According to DFT-r2SCAN, LaRh3Al2 (space group P6/mmm, No. 191) has a volume of 17.4 A^3/atom.